Relaxed structures from a DFT study of these cases:
- the reaction Fe* + 2 HCl(g) + N2H4(g) → FeCl2(N2H4)(g) + H2(g) at the added Fe atom (originally bonded to 4 Fe) on Fe(110) with an adatom
- the etch reaction Fe(s) + 2 HCl(g) + N2H4(g) → FeCl2(N2H4)(g) + H2(g) of bulk Fe (Im-3m)
- the added Fe atom (originally bonded to 4 Fe) carrying 2 Cl on Fe(110) with an adatom

They can include metastable forms and reference structures, such as a clean host or a free molecule. Learned potentials proposed many of the starting structures, and made any amorphous part.

A slab (2 Cl, 76 Fe, 4 H and 2 N atoms, net moment 213 μB), relaxed in r2SCAN+rVV10 with the first 25 atoms held:
84
Lattice="14.2745 0 0 7.1372 10.0936 0 0 0 25" pbc="T T F"
Fe 0 0 6
Fe 2.855 0 6
Fe 5.71 0 6
Fe 8.565 0 6
Fe 11.42 0 6
Fe 1.427 2.019 6
Fe 4.282 2.019 6
Fe 7.137 2.019 6
Fe 9.992 2.019 6
Fe 12.847 2.019 6
Fe 2.855 4.037 6
Fe 5.71 4.037 6
Fe 8.565 4.037 6
Fe 11.42 4.037 6
Fe 14.274 4.037 6
Fe 4.282 6.056 6
Fe 7.137 6.056 6
Fe 9.992 6.056 6
Fe 12.847 6.056 6
Fe 15.702 6.056 6
Fe 5.71 8.075 6
Fe 8.565 8.075 6
Fe 11.42 8.075 6
Fe 14.274 8.075 6
Fe 17.129 8.075 6
Fe 9.991 0.004 7.998
Fe 12.842 0.001 8
Fe 2.865 2.015 7.988
Fe 5.713 2.009 8.004
Fe 8.549 2.019 7.98
Fe 11.423 2.023 7.998
Fe 14.276 2.021 8.007
Fe 4.287 4.034 8.003
Fe 7.105 4.044 7.951
Fe 9.996 4.047 7.968
Fe 12.857 4.044 8.017
Fe 15.707 4.034 7.999
Fe 5.703 6.062 7.998
Fe 8.551 6.059 8.015
Fe 11.419 6.058 8.043
Fe 14.284 6.054 8.004
Fe 17.141 6.053 7.991
Fe 7.13 8.078 8
Fe 9.988 8.063 8.028
Fe 12.853 8.065 8.001
Fe 15.712 8.071 8.001
Fe 18.555 8.077 8.001
Fe 8.565 10.092 8.004
Fe 11.424 10.082 8
Fe 14.279 10.084 8.003
Fe 8.508 4.014 9.865
Fe 5.713 0.002 9.994
Fe 11.414 0.015 9.997
Fe 14.255 0.016 9.993
Fe 1.469 1.987 9.98
Fe 4.286 2.008 9.994
Fe 7.142 2.004 10.038
Fe 9.963 2.024 9.982
Fe 12.837 2.015 10.034
Fe 2.856 4.029 10.003
Fe 5.729 4.019 10.018
Fe 11.358 4.019 10.003
Fe 14.374 4.02 10.039
Fe 4.289 6.056 9.999
Fe 7.089 6.05 10.041
Fe 15.745 6.08 9.982
Fe 8.521 8.101 10.024
Fe 11.458 8.06 10.01
Fe 14.274 8.082 9.994
Fe 17.144 8.095 10.01
Fe 19.985 8.088 9.999
Fe 10.011 10.07 9.996
Fe 15.712 10.086 10.008
Fe 12.915 6.05 10.059
Fe 9.935 6.047 10.15
Cl 12.877 4.231 11.848
Fe 9.759 3.928 11.855
Cl 9.788 6.163 12.488
H 10.767 1.023 12.794
H 8.842 1.962 13.267
N 9.658 2.552 13.423
H 11.618 2.181 13.512
N 10.777 1.618 13.627
H 9.5 2.981 14.332

A slab (2 Cl, 76 Fe, 4 H and 2 N atoms, net moment 212.7 μB), relaxed in r2SCAN+rVV10 with the first 25 atoms held:
84
Lattice="14.2745 0 0 7.1372 10.0936 0 0 0 25" pbc="T T F"
Fe 0 0 6
Fe 2.855 0 6
Fe 5.71 0 6
Fe 8.565 0 6
Fe 11.42 0 6
Fe 1.427 2.019 6
Fe 4.282 2.019 6
Fe 7.137 2.019 6
Fe 9.992 2.019 6
Fe 12.847 2.019 6
Fe 2.855 4.037 6
Fe 5.71 4.037 6
Fe 8.565 4.037 6
Fe 11.42 4.037 6
Fe 14.274 4.037 6
Fe 4.282 6.056 6
Fe 7.137 6.056 6
Fe 9.992 6.056 6
Fe 12.847 6.056 6
Fe 15.702 6.056 6
Fe 5.71 8.075 6
Fe 8.565 8.075 6
Fe 11.42 8.075 6
Fe 14.274 8.075 6
Fe 17.129 8.075 6
Fe 12.899 4.043 7.92
Fe 7.141 0.005 8.006
Fe 9.994 0.007 8.002
Fe 2.845 2.016 7.989
Fe 5.709 2.021 8.013
Fe 8.562 2.019 8.007
Fe 11.439 2.019 7.975
Fe 14.276 2.006 8.008
Fe 4.279 4.038 8
Fe 7.133 4.039 8.028
Fe 9.973 4.046 7.955
Fe 15.702 4.04 7.993
Fe 5.704 6.053 8.014
Fe 8.562 6.061 8.009
Fe 11.437 6.059 8.018
Fe 14.266 6.071 8.024
Fe 17.118 6.057 7.991
Fe 7.127 8.071 7.994
Fe 9.994 8.068 8.021
Fe 12.845 8.083 8.013
Fe 15.704 8.081 7.998
Fe 18.55 8.073 8.005
Fe 8.561 10.083 7.998
Fe 11.417 10.092 8.007
Fe 19.981 10.086 8.002
Fe 11.511 4.019 9.786
Fe 5.712 0.012 9.994
Fe 8.574 0.034 10.011
Fe 14.27 0.01 9.992
Fe 1.425 2.015 10.003
Fe 4.243 1.997 9.982
Fe 10.038 2.043 9.997
Fe 12.843 2.007 10.049
Fe 2.856 4.038 9.995
Fe 5.604 4.042 10.045
Fe 8.613 4.03 10.032
Fe 14.265 4.019 9.994
Fe 7.133 6.06 10.03
Fe 15.686 6.051 10.003
Fe 18.508 6.086 9.989
Fe 5.714 8.075 10.002
Fe 8.519 8.077 9.998
Fe 14.3 8.11 9.98
Fe 17.109 8.102 10.015
Fe 9.981 10.082 9.999
Fe 18.552 10.083 10.001
Fe 7.133 2.021 10.064
Fe 9.968 6.034 10.059
Fe 12.897 6.051 10.126
Fe 11.423 8.094 10.073
Fe 10.37 3.99 11.745
Cl 7.053 3.9 11.863
Cl 11.356 6.563 12.005
H 10.568 1.395 13.072
H 9.162 2.012 13.528
N 10.686 3.298 13.663
N 10.135 1.939 13.822
H 11.678 3.213 13.874
H 10.304 3.837 14.437

A molecule (2 Cl, 1 Fe, 4 H and 2 N atoms, net moment 4 μB), relaxed in r2SCAN+rVV10:
9
pbc="F F F"
Fe -1.324 -0.929 -0.103
Cl -0.085 -2.694 -0.128
Cl -3.281 -0.053 -0.103
N 0.043 0.663 0.125
N 1.354 0.382 -0.402
H 0.058 0.889 1.119
H -0.324 1.475 -0.362
H 2.052 0.882 0.137
H 1.508 -0.615 -0.285

A molecule (2 Cl, 1 Fe, 4 H and 2 N atoms, net moment 4 μB), relaxed in r2SCAN+rVV10:
9
pbc="F F F"
Fe -1.124 -1.003 -0.365
Cl 0.333 -2.342 -1.225
Cl -3.134 -0.658 0.294
N -0.042 0.751 0.026
N 1.388 0.589 0.315
H -0.444 1.265 0.806
H -0.089 1.401 -0.756
H 1.423 0.143 1.228
H 1.689 -0.146 -0.324
